Q: What does PBE+D3(BJ) give for bromine incorporated on the sulfur sublattice (site 1 of 4) in WMo3S8 (P-6m2) (doped with 12.5% bromine)?
A: The calculated gap between filled and empty levels is 0.000 eV.

Task: estimate the vdW-DF-cx result for magnesium incorporated on the indium sublattice (next to 4 As) in In2GaPAs2 (P3m1) (1 out of 8).
Answer: calculated gap between filled and empty levels 0.000 eV

Q: What does PBEsol give for a neutral missing germanium atom (site 4 of 9) in Ge3Si (P3m1) (36-atom supercell) (remark: doubtful: the moment doesn't fit the electron count, so bands are partly filled on this k-mesh)?
A: The calculated gap between filled and empty levels is 0.000 eV.

Task: estimate the PBEsol result for aluminum incorporated on the silicon sublattice in Ru4Ge3Si (R3) (1 out of 4).
Answer: calculated gap between filled and empty levels 0.000 eV

Task: estimate the r²SCAN result for Ag substituting for Hg (next to 3 Se and 1 Te) in Hg2SeTe (R3m) (1 in 14).
Answer: calculated gap between filled and empty levels 0.000 eV

Q: What does HSE06@PBE give for a neutral N interstitial in Ge3Si3N8 (R3) (28-atom cell)?
A: The calculated gap between filled and empty levels is 1.969 eV, the net spin moment of the cell is 1 μB and the largest spin moment on one atom is 0.169 μB.

Task: estimate the PBEsol result for a neutral gallium antisite on the arsenic site in GaAs (R-3m) (28-atom supercell).
Answer: calculated gap between filled and empty levels 0.000 eV

Q: What does PBEsol give for silicon incorporated on the gallium sublattice (site 1 of 5) in InGa5PSb5 (Pmm2) (doped with 20% silicon)?
A: The calculated gap between filled and empty levels is 0.000 eV.

Task: estimate the RPBE result for iodine on a lattice site in trigonal Te (P3_121) (1 out of 27).
Answer: calculated gap between filled and empty levels 0.000 eV

Q: What does PBE+D3 give for a neutral missing aluminum atom (next to 1 As and 3 Sb) in Al4PAsSb2 (R3m) (32-atom supercell)?
A: The calculated gap between filled and empty levels is 0.000 eV.

Q: What does GFN1-xTB (tight binding) give for a neutral germanium antisite on the silicon site in Ge6Si (C2/m) (56-atom supercell)?
A: The calculated gap between filled and empty levels is 0.054 eV.

Q: What does PBE give for a neutral missing silicon atom (site 2 of 7) in Ge3Si7 (P1) (30-atom supercell)?
A: The calculated gap between filled and empty levels is 0.000 eV.

Task: estimate the HSE06 result for silicon on a lattice site in a sheet of C (1 out of 32).
Answer: calculated gap between filled and empty levels 0.166 eV

Task: estimate the LDA result for tin incorporated on the phosphorus sublattice (5-fold site) in AgP2 (P2_1/c) (1 out of 16).
Answer: calculated gap between filled and empty levels 0.000 eV

Q: What does GFN1-xTB (tight binding) give for a neutral missing molybdenum atom (next to 3 S and 3 Se) in WMoS2Se2 (P3m1) (36-atom supercell)?
A: The calculated gap between filled and empty levels is 0.000 eV.

Q: What does rev-vdW-DF2 give for bismuth on a lattice site in Se (P3_121) (1 out of 27)?
A: The calculated gap between filled and empty levels is 0.000 eV.

Q: What does PBEsol give for vanadium incorporated on the tin sublattice (site 2 of 3) in HfSn3O8 (Pmmm) (1 out of 6)?
A: The calculated gap between filled and empty levels is 0.094 eV.

Q: What does HSE06 give for C substituting for N (site 2 of 6) in GaAl5N6 (Cm) (1 in 18) (remark: doubtful)?
A: The calculated gap between filled and empty levels is 1.433 eV.

Q: What does PBE give for a neutral arsenic antisite on the gallium site (site 4 of 5) in Ga5PAs4 (Cm) (30-atom supercell)?
A: The calculated gap between filled and empty levels is 0.000 eV.

Task: estimate the r²SCAN result for oxygen incorporated on the nitrogen sublattice (site 6 of 6) in Ta2Nb3VN6 (P3m1) (doped with 16.7% oxygen) (remark: doubtful: the moment doesn't fit the electron count, so bands are partly filled on this k-mesh).
Answer: calculated gap between filled and empty levels 0.000 eV

Q: What does PBE give for nitrogen incorporated on the germanium sublattice in Mg4SnGe (P4/mmm) (1 out of 4)?
A: The calculated gap between filled and empty levels is 0.000 eV.

Task: estimate the PBE result for a neutral phosphorus self-interstitial in In5GaP4As2 (P1) (24-atom supercell).
Answer: calculated gap between filled and empty levels 0.000 eV

Q: What does PBE give for In3GaAs3Bi (Amm2)?
A: The calculated gap between filled and empty levels is 0.000 eV.

Task: estimate the PBEsol+D3(BJ) result for a neutral missing tellurium atom (6-fold site) in Sb4Se3Te3 (P-1) (30-atom supercell).
Answer: calculated gap between filled and empty levels 0.000 eV

Q: What does revPBE give for chalcopyrite CuInS2 (I-42d)?
A: The calculated gap between filled and empty levels is 0.133 eV.

Q: What does PBEsol give for aluminum incorporated on the mercury sublattice in metacinnabar (HgS) (1 out of 16)?
A: The calculated gap between filled and empty levels is 0.000 eV.

Q: What does RPBE+D3+U give for cadmium incorporated on the indium sublattice (site 2 of 3) in InGaAs2 (P1) (1 out of 6)?
A: The calculated gap between filled and empty levels is 0.000 eV.

Task: estimate the HSEsol result for a neutral Mg-on-Sn antisite in MgSnN2 (R3m) (28-atom cell).
Answer: calculated gap between filled and empty levels 0.569 eV, net spin moment of the cell 2 μB and largest spin moment on one atom 0.883 μB

Task: estimate the HSE06@PBE result for tetradymite-type Sb2SeTe2 (R-3m) (remark: doubtful: the step to a band edge, which was taken from another method's bands, may not hold here).
Answer: calculated gap between filled and empty levels 0.000 eV

Q: What does LDA give for selenium incorporated on the nitrogen sublattice (site 2 of 4) in YSc2N3 (Pmmm) (1 out of 12)?
A: The calculated gap between filled and empty levels is 0.000 eV.

Task: estimate the HSE06+D3(BJ) result for carbon incorporated on the nitrogen sublattice (site 4 of 4) in GaAl3N4 (P3m1) (6.25% C doping, +3% biaxial strain in the (0001) plane).
Answer: calculated gap between filled and empty levels 1.179 eV

Task: estimate the PBE+D3(BJ) result for aluminum incorporated on the zirconium sublattice in HfZrS4 (P-3m1) (1 out of 4).
Answer: calculated gap between filled and empty levels 0.000 eV